We ran DD-RSH-CAM on Cd at the Al position (CdAl) in ordered Sc0.125Al0.875N (Cm) (chemically ordered alloy, 2a site, 4 N neighbors, mean bond length 1.91 Å) and found that its shortest Cd–N bond length, q = 0 is 2.16 Å, its off-centre displacement of the Cd atom at charge 0 is 0.15 Å, its shortest Cd–N bond length, q = -1 is 2.16 Å and its off-centre displacement of the Cd atom at charge -1 is 0.06 Å.
We ran r2SCAN meta-GGA on Cd at the C position (CdC) in Si2CN4 (Aea2) and found that its shortest Cd–N bond length, q = -2 is 2.03 Å and its off-centre displacement of the Cd atom at charge -2 is 0.87 Å.